formula & functional & remark & adsorption energy at the base of the step, with respect to an isolated atom (negative means binding) [eV] \\
\hline
a single W adatom at an A step (with a square microfacet) of Zn(0001) & RPBE & the same calculation in r2SCAN+rVV10 missed its lab check on metal adatoms; the adatom is metastable, as it's lower once it enters or rearranges the surface; the adatom is partly embedded, or the surface buckles under it; probably depends on the cell's size & -4.597 \\
one adsorbed platinum atom at a step with a triangular microfacet (B type) on the (111) surface of silver & RPBE & the same calculation in r2SCAN+rVV10 missed its lab check on metal adatoms; the adatom is metastable, as it's lower once it enters or rearranges the surface & -3.970 \\
single Co adatom at a square-microfacet (A-type) step on the Os(0001) surface & r²SCAN+rVV10 & this method missed its lab check on metal adatoms & -5.356 \\
single Pd adatom at a square-microfacet (A-type) step on the Co(0001) surface & r²SCAN+rVV10 & this method missed its lab check on metal adatoms & -4.794 \\
one adsorbed tungsten atom at a step with a triangular microfacet (B type) on the (0001) surface of magnesium & RPBE & the same calculation in r2SCAN+rVV10 missed its lab check on metal adatoms; the adatom is metastable, as it's lower once it enters or rearranges the surface; functionals disagree on its spin & -3.101 \\
single Bi adatom at a close-packed step of Mo(110) & RPBE & the same calculation in r2SCAN+rVV10 missed its lab check on metal adatoms & -4.125 \\